{"formula": "amorphous In-Ga-O with In:Ga = 1:1", "case": "O atom (bonded to 4 In; 2.49 Å from the defect) at an O vacancy holding two H (charge +2; as one H on metal and a hydroxyl; the missing O was bonded to 2 In and 1 Ga; nearest metals Ga at 1.9 Å, In at 2.3 Å, In at 2.3 Å, Ga at 3.6 Å and In at 3.7 Å)", "xc": "LAK on r2SCAN geometries", "remark": "such values missed their lab check; a learned potential made the glass", "oxygen-17 quadrupolar coupling C_Q [MHz]": -1.67}
{"formula": "InGaZnO₄ in the amorphous phase", "case": "O atom (bonded to 2 In and 1 Ga; 3.07 Å from the defect) at an O vacancy (charge +2; the missing O was bonded to 1 In, 2 Ga and 1 Zn; nearest metals Ga at 2.2 Å, Ga at 2.2 Å, In at 2.3 Å, Zn at 2.7 Å and In at 3.3 Å)", "xc": "LAK on r2SCAN geometries", "remark": "such values missed their lab check; a learned potential made the glass", "oxygen-17 quadrupolar coupling C_Q [MHz]": 2.52}
{"formula": "amorphous Ga-Zn-O with Ga:Zn = 1:2", "case": "O atom (bonded to 2 Ga and 1 Zn; 3.09 Å from the defect) at an O vacancy (charge +2; the missing O was bonded to 1 Ga and 2 Zn; nearest metals Zn at 2.5 Å, Zn at 2.5 Å, Ga at 2.9 Å, Ga at 3.1 Å and Ga at 3.4 Å)", "xc": "HSE06 on r2SCAN geometries", "remark": "such values missed their lab check; a learned potential made the glass; includes a lasting rearrangement of the glass; the sign means little, as η is near 1", "oxygen-17 quadrupolar coupling C_Q [MHz]": -4.58}
{"formula": "a-In–Ga–Zn–O with cation ratio In:Ga:Zn = 2:1:2", "case": "O atom (bonded to 1 In and 2 Ga; to 2 In and 2 Ga without the defect; 2.99 Å from the defect) at an O vacancy holding two H (charge +2; as one H on metal and a hydroxyl; the missing O was bonded to 1 In, 1 Ga and 2 Zn; nearest metals Zn at 1.8 Å, Zn at 2.0 Å, Ga at 2.2 Å, In at 2.9 Å and Zn at 3.3 Å)", "xc": "LAK on r2SCAN geometries", "remark": "such values missed their lab check; a learned potential made the glass", "oxygen-17 quadrupolar coupling C_Q [MHz]": 4.63}
{"formula": "amorphous Ga-Zn-O with Ga:Zn = 2:1", "case": "O atom (bonded to 2 Ga and 1 Zn; 2.82 Å from the defect) at an O vacancy holding one H (charge -1; as H on metal; the missing O was bonded to 3 Ga; nearest metals Ga at 1.8 Å, Ga at 2.4 Å, Ga at 2.5 Å, Ga at 2.6 Å and Zn at 3.0 Å)", "xc": "r2SCAN meta-GGA", "remark": "such values missed their lab check; a learned potential made the glass; metals trap two of the electrons, and in HSE06 such forms are almost never as stable as charge +1; the sign means little, as η is near 1", "oxygen-17 quadrupolar coupling C_Q [MHz]": 4.33, "quadrupole asymmetry parameter η": 0.94}
{"formula": "amorphous In-Zn-O with In:Zn = 1:3", "case": "O atom (bonded to 1 In and 3 Zn; 2.91 Å from the defect) at an O vacancy holding one H (charge -1; as H on metal; the missing O was bonded to 3 In and 1 Zn; nearest metals In at 1.7 Å, Zn at 2.0 Å, Zn at 2.2 Å, Zn at 2.7 Å and Zn at 3.0 Å)", "xc": "HSE06 on r2SCAN geometries", "remark": "such values missed their lab check; a learned potential made the glass; it may ionize in a larger cell; metals trap two of the electrons, and in HSE06 such forms are almost never as stable as charge +1; the sign means little, as η is near 1", "oxygen-17 quadrupolar coupling C_Q [MHz]": -2.52}
{"formula": "amorphous In-Ga-Zn oxide (In:Ga:Zn = 4:2:3)", "case": "O atom (bonded to 2 In and 1 Zn at 1.80 to 2.14 Å), defect-free, quenched sample 1", "xc": "HSE06 on r2SCAN geometries", "remark": "such values missed their lab check; a learned potential made the glass", "oxygen-17 quadrupolar coupling C_Q [MHz]": 5.96}
{"formula": "a-In–Ga–Zn–O with cation ratio In:Ga:Zn = 2:1:1", "case": "O atom (bonded to 2 In, 1 Ga and 1 Zn at 1.85 to 2.38 Å), quenched, defect-free, sample ID 1", "xc": "r2SCAN meta-GGA", "remark": "such values missed their lab check; a learned potential made the glass", "oxygen-17 quadrupolar coupling C_Q [MHz]": 3.24, "quadrupole asymmetry parameter η": 0.59}
{"formula": "amorphous In-Ga-O with In:Ga = 3:1", "case": "O atom (bonded to 2 In and 2 Ga; to 2 In and 1 Ga without the defect; 2.46 Å from the defect) at an O vacancy holding one H (charge -1; as H on metal; the missing O was bonded to 1 In and 2 Ga; nearest metals Ga at 1.7 Å, Ga at 1.9 Å, In at 2.0 Å, In at 3.2 Å and Ga at 3.2 Å)", "xc": "HSE06 on r2SCAN geometries", "remark": "such values missed their lab check; a learned potential made the glass; it may ionize in a larger cell; metals trap two of the electrons, and in HSE06 such forms are almost never as stable as charge +1", "oxygen-17 quadrupolar coupling C_Q [MHz]": -2.93}
{"formula": "a-In–Ga–Zn–O with cation ratio In:Ga:Zn = 1:2:1", "case": "O atom (bonded to 2 Ga and 1 Zn; 3.24 Å from the defect) at interstitial H (charge -1; as a hydroxyl; nearest metals Ga at 2.4 Å, In at 2.5 Å, Ga at 3.0 Å, In at 3.3 Å and Ga at 3.3 Å)", "xc": "HSE06 on r2SCAN geometries", "remark": "such values missed their lab check; a learned potential made the glass; metals trap two of the electrons, and in HSE06 such forms are almost never as stable as charge +1; includes a lasting rearrangement of the glass", "oxygen-17 quadrupolar coupling C_Q [MHz]": 5.26}
{"formula": "amorphous In-Ga-Zn oxide (In:Ga:Zn = 5:1:3)", "case": "O atom (neighbours Ga at 1.82 Å (which has 4 O), Ga at 1.87 Å (3 O), Zn at 2.04 Å (5 O); 3.13 Å from the defect) at an O vacancy (charge 0; the missing O was bonded to 1 Ga and 2 Zn; nearest metals Ga at 1.6 Å, Zn at 1.7 Å, Zn at 1.8 Å, In at 3.0 Å and Ga at 3.4 Å)", "xc": "r2SCAN meta-GGA", "remark": "such values missed their lab check; a learned potential made the glass", "oxygen-17 quadrupolar coupling C_Q [MHz]": 5.70, "quadrupole asymmetry parameter η": 0.21}
{"formula": "a-In–Ga–Zn–O with cation ratio In:Ga:Zn = 5:1:6", "case": "O atom (bonded to 1 In, 1 Ga and 2 Zn; 3.29 Å from the defect) at an O vacancy holding one H (charge -1; as H on metal; the missing O was bonded to 1 In, 1 Ga and 2 Zn; nearest metals Zn at 1.9 Å, Ga at 1.9 Å, In at 2.2 Å, Zn at 2.3 Å and Zn at 3.4 Å)", "xc": "HSE06 on r2SCAN geometries", "remark": "such values missed their lab check; a learned potential made the glass; it may ionize in a larger cell; metals trap two of the electrons, and in HSE06 such forms are almost never as stable as charge +1; the sign means little, as η is near 1", "oxygen-17 quadrupolar coupling C_Q [MHz]": 3.18}
{"formula": "a-In–Ga–Zn–O with cation ratio In:Ga:Zn = 1:3:2", "case": "O atom (bonded to 1 In and 2 Zn at 1.92 to 2.01 Å), quenched, defect-free, sample ID 1", "xc": "r2SCAN with semicore states", "remark": "such values missed their lab check; a learned potential made the glass", "oxygen-17 quadrupolar coupling C_Q [MHz]": 5.27}
{"formula": "amorphous In-Zn-O with In:Zn = 2:1", "case": "O atom (bonded to 4 In; 3.23 Å from the defect) at interstitial H (charge -1; as a hydroxyl; nearest metals Zn at 2.6 Å, In at 2.7 Å, In at 2.8 Å, Zn at 2.9 Å and In at 3.1 Å)", "xc": "HSE06 on r2SCAN geometries", "remark": "such values missed their lab check; a learned potential made the glass; it may ionize in a larger cell; metals trap two of the electrons, and in HSE06 such forms are almost never as stable as charge +1", "oxygen-17 quadrupolar coupling C_Q [MHz]": -1.23}
{"formula": "amorphous In-Zn-O with In:Zn = 1:5", "case": "O atom (bonded to 1 In and 3 Zn; 2.94 Å from the defect) (the lower in coupling of 2 such) at an O vacancy (charge 0; the missing O was bonded to 1 In and 4 Zn; nearest metals Zn at 1.7 Å, Zn at 1.7 Å, In at 2.3 Å, Zn at 2.3 Å and Zn at 2.4 Å)", "xc": "HSE06 on r2SCAN geometries", "remark": "such values missed their lab check; a learned potential made the glass; it may ionize in a larger cell", "oxygen-17 quadrupolar coupling C_Q [MHz]": -2.74}
{"formula": "a-In–Ga–Zn–O with cation ratio In:Ga:Zn = 2:2:1", "case": "O atom (bonded to 1 In, 2 Ga and 1 Zn at 1.88 to 2.29 Å), quenched, defect-free, sample ID 7", "xc": "r2SCAN meta-GGA", "remark": "such values missed their lab check; a learned potential made the glass", "oxygen-17 quadrupolar coupling C_Q [MHz]": -2.88, "quadrupole asymmetry parameter η": 0.45}
{"formula": "amorphous In-Ga-Zn oxide (In:Ga:Zn = 1:4:1)", "case": "O atom (neighbours Ga at 1.83 Å (which has 4 O), Ga at 1.89 Å (4 O), Ga at 1.92 Å (4 O); 2.22 Å from the defect) at an O vacancy (charge +2; the missing O was bonded to 3 Ga; nearest metals Ga at 2.0 Å, Ga at 2.1 Å, Ga at 2.2 Å, Ga at 2.9 Å and Ga at 3.5 Å)", "xc": "LAK on r2SCAN geometries", "remark": "such values missed their lab check; a learned potential made the glass; includes a lasting rearrangement of the glass", "oxygen-17 quadrupolar coupling C_Q [MHz]": 6.32, "quadrupole asymmetry parameter η": 0.26}
{"formula": "a-In–Ga–Zn–O with cation ratio In:Ga:Zn = 4:1:1", "case": "O atom (bonded to 1 In, 2 Ga and 1 Zn at 1.87 to 2.23 Å), quenched, defect-free, sample ID 1", "xc": "r2SCAN meta-GGA", "remark": "such values missed their lab check; a learned potential made the glass", "oxygen-17 quadrupolar coupling C_Q [MHz]": 3.25, "quadrupole asymmetry parameter η": 0.75}
{"formula": "a-In–Ga–Zn–O with cation ratio In:Ga:Zn = 2:3:1", "case": "O atom (bonded to 3 In; 3.90 Å from the defect) at interstitial H (charge -1; as H on metal; nearest metals In at 1.8 Å, Ga at 1.8 Å, Zn at 2.8 Å, Ga at 3.0 Å and In at 3.1 Å)", "xc": "HSE06 on r2SCAN geometries", "remark": "such values missed their lab check; a learned potential made the glass; usually not the lowest form at this charge", "oxygen-17 quadrupolar coupling C_Q [MHz]": 5.71}
{"formula": "a-In–Ga–Zn–O with cation ratio In:Ga:Zn = 10:1:1", "case": "O atom (neighbours In at 2.11 Å (which has 6 O), In at 2.13 Å (4 O), In at 2.18 Å (6 O), In at 2.26 Å (5 O); 2.7 Å from the defect) at an O vacancy holding two H (charge 0; as two H on metals; the missing O was bonded to 4 In; nearest metals In at 2.1 Å, In at 2.2 Å, In at 2.3 Å, In at 2.3 Å and In at 3.4 Å)", "xc": "HSE06 on r2SCAN geometries", "remark": "such values missed their lab check; a learned potential made the glass", "oxygen-17 quadrupolar coupling C_Q [MHz]": -2.05, "quadrupole asymmetry parameter η": 0.19}
{"formula": "amorphous Ga-Zn-O with Ga:Zn = 5:1", "case": "O atom (bonded to 2 Ga and 1 Zn at 1.81 to 2.02 Å), quenched, defect-free, sample ID 2", "xc": "r2SCAN with semicore states", "remark": "such values missed their lab check; a learned potential made the glass", "oxygen-17 quadrupolar coupling C_Q [MHz]": 6.20}
{"formula": "Ga₂O₃ in the amorphous phase", "case": "O atom (bonded to 3 Ga; 2.61 Å from the defect) at an O vacancy holding two H (charge +2; as one H on metal and a hydroxyl; the missing O was bonded to 3 Ga; nearest metals Ga at 1.8 Å, Ga at 1.8 Å, Ga at 2.6 Å, Ga at 3.1 Å and Ga at 3.5 Å)", "xc": "r2SCAN meta-GGA", "remark": "such values missed their lab check; a learned potential made the glass", "oxygen-17 quadrupolar coupling C_Q [MHz]": 6.67, "quadrupole asymmetry parameter η": 0.24}
{"formula": "a-In–Ga–Zn–O with cation ratio In:Ga:Zn = 1:3:6", "case": "O atom (bonded to 1 In, 1 Ga and 1 Zn; 2.75 Å from the defect) at an O vacancy holding two H (charge +2; as one H on metal and a hydroxyl; the missing O was bonded to 1 In, 1 Ga and 2 Zn; nearest metals Ga at 1.9 Å, Zn at 2.0 Å, Zn at 2.2 Å, In at 3.1 Å and Ga at 3.5 Å)", "xc": "HSE06 on r2SCAN geometries", "remark": "such values missed their lab check; a learned potential made the glass", "oxygen-17 quadrupolar coupling C_Q [MHz]": 4.44}